{"compound": "UTaC2", "space_group": "Pnma", "system": "(112) surface", "method": "r2SCAN", "electron work function [eV]": 4.03}
{"compound": "IrInSi3P4", "space_group": "No. 1", "method": "DD-r²SCANH with spin-orbit coupling", "DD-r²SCANH direct–fundamental gap difference Eg,dir − Eg [eV]": 0.19}
{"compound": "SmPd2Pb (10-12) surface", "space_group": "No. 194", "system": "differently terminated", "method": "r2SCAN", "surface energy γ [J/m²]": 1.05}
{"compound": "Co2Ir3", "space_group": "No. 12", "method": "r2SCAN", "largest atomic magnetic moment [μ_B]": 1.85, "magnetic polarization J [T]": 0.69, "absolute spin polarisation at the Fermi level [%]": 9, "ferromagnetic stabilization energy relative to the lowest competing magnetic order [meV per magnetic atom]": 12}